Computed values

crystal, space group, case, functional, remark, result
gaseous SiCl(OMe)3, -, name: chlorotrimethoxysilane, ωB97M-V without VV10//ωB97X-D3(BJ), not checked against measurements, mean static electronic polarizability 12.7 Å³
the gas-phase ion-pair formation e⁻ + Si(nPr)Cl2 → Si(nPr)Cl⁺ + Cl⁻ + e⁻, -, -, B2GP-PLYP-D3(BJ)//ωB97X-D3(BJ), not checked against measurements, thermochemical threshold energy at 0 K 8.01 eV
beta-LiAg, "Pm-3m, no. 221", -, DFT-PBEsol, not checked against measurements, electron-phonon coupling constant λ 0.389; transport electron-phonon coupling constant λ_tr 0.386; logarithmic average phonon energy ω_log 8.30 meV
H interstitial near the HfO2–Si(001) interface, -, "0.3 Å into the Si from interface 1, the upper (001) face of Si against HfO2, bonded to 1 O at charge +1, bonded to 2 Hf at charge -1", DFT-HSE06, one site in one model; one charge is only metastable; a lower state of another sort isn't counted; its depth differs with its charge; this method missed its lab check, transition level above valence band of Si (+1/0) 3.09 eV; transition level below conduction band of Si (+1/0) -1.96 eV; transition level above valence band of amorphous HfO2 (+1/0) 5.26 eV; transition level below conduction band of amorphous HfO2 (+1/0) 0.29 eV; transition level above valence band of Si (0/-1) -0.23 eV; transition level below conduction band of Si (0/-1) 1.35 eV